Simulation summary

Formula & Symmetry & Case & Theory & Remark & Result \\
\hline
cubic magnesium oxide (MgO) & #225 & technetium substituting for magnesium, q = +1, S = 1, ~D4h symmetry & r2SCAN on HSE06 geometries & - & total magnesium spin population 0.02 electrons; total oxygen spin population 0.38 electrons; total technetium spin population 1.60 electrons \\
the reaction Ti(CH3)Cl3* → TiCl3* + CH3* on Si-terminated C54-TiSi2(111) precovered with 3.7 N(CH3)2 per nm² & - & 1.36 nm² cell & RPBE//rev-vdW-DF2 & the barrier may be far too high, as the path may not begin at the reactant's lowest pose; any barrier to entering the layer is left out & ETS relative to the gas-phase reactant 1.09 eV \\